## Sr8Sn2Ge in C2/m
r²SCAN results
Sn 5s orbital occupancy per atom: 1.7
centre of gravity of the occupied Sn 5s states with respect to the Fermi energy: -7.03 eV
Sn 5p orbital occupancy per atom: 4.4
centre of gravity of the occupied Sn 5p states with respect to the Fermi energy: -1.61 eV
Ge 4s orbital occupancy per atom: 1.8
centre of gravity of the occupied Ge 4s states with respect to the Fermi energy: -7.84 eV

## ZrNb4Mo5 in P4/mmm
r²SCAN results
incompressibility: 205 GPa